Simulation summary

compound, space group, system, theory, barrier to splitting gaseous NH3 in RPBE [eV], barrier to splitting adsorbed NH3 in RPBE [eV], transition-state energy for splitting NH3 in RPBE [eV], adsorption energy of whole NH3 in RPBE [eV], energy of NH3's fragments side by side in RPBE [eV]
LaNi₃CuZn, P2/m, (001) surface, RPBE, 0.40, 0.86, 0.40, -0.46, -1.26
TiNiP, Pnma, (210) surface, RPBE, 0.24, 1.12, 0.24, -0.88, -0.92
LuAgGe, P-62m, (11-21) surface, RPBE, 0.14, 1.12, 0.14, -0.98, -1.62
SrNi₃Zn₂, P6/mmm, (101̄0) surface, RPBE, 0.20, 0.64, 0.20, -0.45, -1.15